According to r2SCAN meta-GGA, YScS2 (Cm) has a volume per atom of 19.6 Å³/atom.

According to r2SCAN meta-GGA, GaSrY (P4/nmm, No. 129) has a volume per atom of 32.5 Å³/atom.

According to HSE06 hybrid DFT, double perovskite Ba2ScTaO6 (Fm-3m) has a volume per atom of 13.9 Å³/atom.

At the HSE06 hybrid DFT level, AgGa<sub>2</sub>Hf (P4/mmm, No. 123) shows a volume per atom of 17.4 Å³/atom.